With PET-MAD-S 1.6+D3(BJ) (machine-learned potential), we obtain for ordered Ga0.2Al0.8As [I-4, No. 82] an average volume per atom of 22.6 Å³/atom.